Calculated properties

Crystal; Space group; Case; Functional; Remark; Result
rutile SnO2; P42/mnm; Ga on Sn's site next to interstitial H, charge +1, spin 1/2, about C1 symmetry, nucleus: Sn with 6 O at 2.02 to 2.18 Å, 2.18 Å from the atom with the most spin; DD-PBE0 on HSE06 geometries; the isotropic part lacks core polarization; "isotropic component of the tin-119 hyperfine tensor 109 MHz; axial component b of the tin-119 hyperfine tensor (A∥ = A_iso + 2b) 5.96 MHz"
oxidation of the In–As bond in the InAs cluster model In(OH)2(H2O)-AsH2 by Cl2 in aqueous solution; -; stepwise oxidation mechanism, 3 additional explicit waters, etchant concentration 1 mol/L; PBE0-D3(BJ)/SMD//B3LYP-D4; "this method missed its lab check; no saddle was found, so a constrained structure stands in for it; in ωB97M-V/SMD it lies below a neighboring minimum, so is no barrier from that side; includes the metal's uptake of water; the metal may hold too few waters"; Gibbs energy of the first transition state relative to the separated reactants (In-Cl forms, As-Cl forms and Cl-Cl breaks, 25 °C) -5.5 kJ/mol